Task: estimate the SCAN result for GeCSi6 (space group No. 8) (remark: doubtful: it includes the strain energy of another functional's geometry).
Answer: formation energy referenced to the Cm phases of GeSi3 and CSi3 130.8 meV/atom